| Compound | Space group | Functional | Remark | m_e* [m_e] |
|---|---|---|---|---|
| LaAgOSe | P4/nmm | HLE17 | doubtful | 5.62 |
| Sc₃In₂Al₂N₇ | R3m | DFT (PBEsol) | - | 0.43 |